Simulation summary

Y₃RhSn₃Ge₂ (#189) / r²SCAN / formation energy from the elements -0.73 eV/atom
inverse Heusler Fe₂CuAl / r²SCAN / formation energy from the elements -0.11 eV/atom
Cs₂BaHgBr₆ (#14) / r²SCAN+rVV10 / formation energy from the elements -1.71 eV/atom
Y3ZnSn3 (C2/m) / r²SCAN / formation energy from the elements -0.74 eV/atom
LaPdSn2 (P21/m) / r²SCAN / formation energy from the elements -0.85 eV/atom
NbV₃Mo₂ (#123) / r²SCAN / formation energy from the elements -0.07 eV/atom
LaRuIn (#12) / r²SCAN / formation energy from the elements -0.41 eV/atom
ordered Cd₁.₅Zn₁.₅B₂O₆ (#146) / r²SCAN / formation energy from the elements -1.99 eV/atom
Sr₆RhBi₂ (#14) / r²SCAN+rVV10 / formation energy from the elements -0.64 eV/atom
CsCl₃ (#166) / r²SCAN+rVV10 / formation energy from the elements -1.33 eV/atom
Cu₂Zn₇ (#162) / r²SCAN / formation energy from the elements -0.02 eV/atom
C₁₁H₁₁Cl₂N₃O₃ (#2) / r²SCAN+rVV10 / formation energy from the elements -0.30 eV/atom